Calculated properties

optB88-vdW//rev-vdW-DF2 predicts that the loss of one F atom from adsorbed AlF2 to the Rh(100) surface, leaving AlF* and F* (remark: the same calculation in rev-vdW-DF2 missed its lab check) has an activation barrier from the adsorbed reactant of 0.86 eV.

HSE06-D3(BJ)//r2SCAN+rVV10 predicts that the reaction O-H* + AlHMe2 → O-AlMe2* + H2 (first ligand exchange) on hydroxylated α-phase Al2O3(0001) at 15.3 bridging OH per nm² (1.37 nm² cell) (remark: not checked against measurements) has an adsorption energy before reaction (negative if bound) of -1.95 eV and a reaction energy (from the separated reactants to the separated products, at the best site found) of -2.45 eV.

r2SCAN gives H_{i} in copper(I) oxide (Pn-3m, #224) (net spin 0 μB at charge +1 and 1 μB at charge 0, in a metastable form at charge 0) (remark: this method missed its lab check) a transition level above valence band (+1/0) of 0.44 eV and a transition level below conduction band (+1/0) of 0.35 eV.

r2SCAN ΔSCF on r2SCAN+rVV10 geometries gives a surface Hf atom (bonded to 4 O, and to O of the adsorbate; 0.8 Å below the adsorbate-free surface's top heavy atom) beside intact adsorbed CO on clean monoclinic HfO2(001) surface (coverage 0.95 per nm²) (remark: its lab check passed, but had no case like this; the surface is metastable, as it has a lower form; its calibration, in a metal, may not carry over; a bond of the surface opens; less sure for a transition metal in a compound) a core-level Hf 4f7/2 binding energy (from the vacuum level of the adsorbate-free surface, calibrated to one measured line) of 22.19 eV.

rev-vdW-DF2 gives the band of the N-H stretch of weakly hydrogen-bonded NH bonded to two Si (9 modes per cell) on β-Si3N4(0001) with 6.0 F and 6.0 NH per nm² (1.5 nm² cell) (remark: not checked against measurements) an infrared intensity (per cell, field normal to the surface) of 140 km/mol.

r2SCAN gives an O atom (neighbours Ga at 1.81 Å (which has 4 O), Zn at 2.08 Å (5 O), In at 2.14 Å (5 O); 2.91 Å from the defect) at interstitial H (charge -1; as H on metal; nearest metals Ga at 1.6 Å, Zn at 2.6 Å, Ga at 2.8 Å, Zn at 2.9 Å and In at 3.0 Å) in amorphous In-Ga-Zn oxide (In:Ga:Zn = 1:2:1) (remark: such values missed their lab check; a learned potential made the glass; usually not the lowest form at this charge; includes a lasting rearrangement of the glass) a quadrupole coupling C_Q of ¹⁷O of 6.11 MHz and a field-gradient asymmetry η of 0.53.

harmonic transition-state theory on optB88-vdW//rev-vdW-DF2 gives the reaction hfac* + NH3* → Hhfac* + NH2* on Ir(100) (Hhfac: hexafluoroacetylacetone (enol), hfac: hexafluoroacetylacetonate) (remark: the same calculation in rev-vdW-DF2 missed its lab check on barriers; a lower minimum lies just before the saddle) a log10 of the forward rate constant in s⁻¹ (200 °C, per site at unit coverages) of 2.8, a log10 of the forward rate constant in s⁻¹ (300 °C, per site at unit coverages) of 4.4 and a log10 of the forward rate constant in s⁻¹ (400 °C, per site at unit coverages) of 5.5.

r2SCAN gives an O atom (bonded to 3 Ga at 1.83 to 1.88 Å) in amorphous Ga-Zn-O with Ga:Zn = 5:1 (defect-free, quenched sample 5) (remark: such values missed their lab check; a learned potential made the glass) a quadrupole coupling C_Q of ¹⁷O of 5.91 MHz and a field-gradient asymmetry η of 0.34.

rev-vdW-DF2 predicts that the band of the Ge-H stretch of GeH bonded to Ge and two Si (one mode per cell) at the reacting site after the step GeH4(g) → GeH3* + H* (at two bonded surface atoms (bare Ge and bare Ge)) on otherwise hydrogen-terminated Si(110) surface (1.3 nm² cell) (remark: the product may have lower forms) has a mean length of the stretching bonds of 1.557 Å.

HSE06 on r2SCAN geometries gives an O atom (bonded to 1 In and 2 Ga; 2.61 Å from the defect) at an O vacancy holding two H (charge +2; as one H on metal and a hydroxyl; the missing O was bonded to 2 Ga and 1 Zn; nearest metals Ga at 1.9 Å, Ga at 2.2 Å, Zn at 2.6 Å, Ga at 3.0 Å and Ga at 3.6 Å) in amorphous indium gallium zinc oxide with an atomic ratio of In:Ga:Zn = 1:4:1 (remark: such values missed their lab check; a learned potential made the glass) a quadrupole coupling C_Q of ¹⁷O of 5.35 MHz.

DD-r2SCAN predicts that Zn_{Si} in 4H-silicon carbide (P6_3mc, #186) (on the hexagonal site of Si, net spin 3 μB at charge +1 and 2 μB at charge 0) (remark: the spin is unsure) has a transition level above valence band (+1/0) of 0.36 eV and a transition level below conduction band (+1/0) of 3.15 eV.

rev-vdW-DF2 gives dissociation of adsorbed C2H5 into adsorbed CH3 and CH2 on Al/Cu-terminated η2-CuAl(001) (axis setting b < c < a) (remark: this method missed its lab check) an activation barrier from the adsorbed reactant of 2.33 eV.